DFT results

Task: estimate the LAK on r²SCAN geometries result for an O atom (bonded to 2 In and 1 Ga; 2.61 Å from the defect) at interstitial H (charge -1; as H on metal; nearest metals Zn at 1.6 Å, In at 2.1 Å, Zn at 2.8 Å, In at 3.0 Å and Ga at 3.3 Å) in amorphous InGaZnO$_{4}$ (remark: such values missed their lab check; a learned potential made the glass; usually not the lowest form at this charge).
Answer: quadrupole coupling C_Q of ¹⁷O 4.50 MHz

Task: estimate the transition-state theory on rev-vdW-DF2//r²SCAN+rVV10 result for the reaction O-H* + Ru(tmm)(CO)3 → O-Ru(CO)3(tmm·H)* (Ru(tmm)(CO)3 = tricarbonyl(trimethylenemethane)ruthenium) at a full inhibitor layer of trimethoxy(propyl)silane (bound by Si(nPr)(OMe)3 + H* → SiC5H13O2* + CH4O; 2.8 per nm²), less one molecule per cell, on amorphous SiO$_{2}$ surface with an OH density of 4.1 nm⁻² (A = 1.45 nm², P = 10 Pa) (remark: not checked against measurements; an unconfirmed saddle; one patch of a glass that a learned potential made; the product can fall back, so it assumes a further step that takes 1 s; the slab has a lower form; with estimated vibrations).
Answer: log10 of the net rate per site in s⁻¹, ignoring competing reactions (150 °C) -13.9, log10 of the net rate per site in s⁻¹, ignoring competing reactions (250 °C) -14.0 and log10 of the net rate per site in s⁻¹, ignoring competing reactions (350 °C) -14.0

Q: What does optB88-vdW//r²SCAN+rVV10 give for the reaction Mo(C6H6)2 → Mo(C6H6)* + C6H6 on amorphous HfO2 with 6.7 OH per nm² (1.19 nm² cell) (remark: not checked against measurements; a structure isn't fully relaxed; one patch of a glass that a learned potential made)?
A: The reaction energy (from the separated reactants to the adsorbed products) is 0.07 eV and the reaction energy (from the separated reactants to the separated products) is 0.68 eV.